Computed values

Ag6AlSn (Pmm2) by DFT-LDA → E_form -0.07 eV/atom
B2 ScAl (Pm-3m) by optB88-vdW → bulk modulus 76 GPa
6H-SiC, input structure: variant 2 in space group P63mc by GFN1-xTB (tight binding) → total-energy difference E − E_P3m1 2.01 meV per atom
Y2Bi2SbCl (P3m1) by PBE+D3(BJ) → DOS within ~0.4 eV of E_F 0.703 states/eV per atom